Simulation summary

trigonal Au4In2Sn3Zn (P3m1, No. 156)
functional: r2SCAN meta-GGA
C44: 22.5 GPa
C14: -3.0 GPa

LaCu2PuO2Se2 (P4mm)
functional: r2SCAN meta-GGA
computed VBM–CBM gap: 0.31 eV